First-principles data

HSE06 hybrid DFT run on CaMnO2Br (C2/m) finished: largest magnitude of the magnetisation integrated over one Mn-centred atomic sphere = 3.26 μ_B
r2SCAN shifted to the HSE06 gap run on KSbIF3 (P-1, #2) finished: long-wavelength limit of the optical refractive index n_∞ = 1.91, clamped-ion dielectric permittivity ε(∞) = 3.63, n(589 nm) = 1.98, birefringence in the long-wavelength limit = 0.234, birefringence Δn at 589 nm = 0.290, Abbe number = 16
r2SCAN meta-GGA run on HfRhPt2 (P4/mmm, #123) finished: real part ε_1 of the complex permittivity for 633 nm light = 12, imaginary part of the dielectric function at 633 nm = 26
r2SCAN meta-GGA run on Ba2ZnTcO6 (Fm-3m, #225) finished: highest nuclear quadrupole resonance frequency of oxygen = 0.875 MHz
r2SCAN+rVV10 run on Rb2AgCuCl4 (Fddd, #70) finished: Rb 4p PDOS per atom integrated over occupied states = 6.0, rubidium 4p band centre (filled states only, valence band top at zero) = -10.94 eV, Ag 4d PDOS per atom integrated over occupied states = 9.9, silver 4d band centre (filled states only, valence band top at zero) = -3.24 eV, Cu 3d PDOS per atom integrated over occupied states = 9.9, copper 3d band centre (filled states only, valence band top at zero) = -0.55 eV
r2SCAN+U+rVV10 shifted to the HSE06 gap run on Na2Mn3Br6Cl2 (R-3m, #166) finished: ordinary refractive index at 589 nm = 1.83, refractive index at 589 nm for light polarized along c = 1.82
r2SCAN meta-GGA run on Ni6SnGe (P4/mmm, #123) finished: net magnetization = 0.033 T, spin polarization P at the Fermi energy = -51 %
r2SCAN meta-GGA run on CrNiRh2 (P4/mmm, #123) finished: ρλ along the worst axis = 7.05 ×10⁻¹⁶ Ω m², degree of transport spin polarisation = 46 %
r2SCAN meta-GGA run on RbRh(SeO4)2 (R-3, #148) finished: NN Se–O separation = 1.62 Å, NN Rh–O separation = 2.02 Å, NN Rb–O separation = 3.01 Å
r2SCAN shifted to the HSE06 gap run on Pr2H2SeS (P-3m1, #164) finished: ordinary refractive index at 589 nm = 2.88, refractive index at 589 nm for light polarized along c = 2.74
r2SCAN meta-GGA run on Nb2O3F3 (R-3m) finished: real part ε_1 of the complex permittivity for 633 nm light = 0.55, imaginary part of the dielectric function at 633 nm = 0.17
r2SCAN+U run on orthorhombic YFeO3 (Pnma) finished: m_e* (DOS) = 3.5 m0, conduction band effective density of states N_c at room temperature = 1.6e+20 per cm³, E(next same-spin CB) − E(lowest CB) = 0.00 eV, hole mass = 2.6 m0, DOS effective mass m*_DOS (holes) = 3.1 m0, effective valence band density of states (300 K) = 1.3e+20 per cm³
r2SCAN meta-GGA run on YCd3 (Cmcm) finished: absorption cross section per unit volume of a small sphere in water from 400 to 700 nm = 20 μm²/μm³, absorption cross section per unit volume of a small sphere in water from 700 to 1350 nm = 5.0 μm²/μm³
r2SCAN meta-GGA run on Sc3CuAg2 (P4/mmm, #123) finished: bulk modulus = 91 GPa
r2SCAN+rVV10 run on Te3Br (P-1, #2) finished: ΔE_hull = 43 meV per atom, cohesive energy = 2.34 eV atom⁻¹, mass density = 5.21 g/cc, formation energy per atom including spin-orbit coupling = -0.091 eV atom⁻¹
r2SCAN meta-GGA run on GdWO4Cl (C2/m, #12) finished: O 2p PDOS per atom integrated over occupied states = 4.8, oxygen 2p band centre (filled states only, valence band top at zero) = -2.89 eV, Cl 3p PDOS per atom integrated over occupied states = 5.5, chlorine 3p band centre (filled states only, valence band top at zero) = -0.96 eV